First-principles data

Compound	Symmetry	Case	Functional	Computed band gap [eV]
Ba2Sr2P2O	I4/mmm	ε_biax = +2% in the (001) plane, all other strains zero	GGA-PBEsol	0.58
LiCo2GaO4	I-42m	-	mBJ	3.11
TiTa2Nb3	P4/mmm	uniaxially strained by -3% along [110]	HSE	0.00
Ba2Ag5BiSe5S	Cm	-	HSE	1.60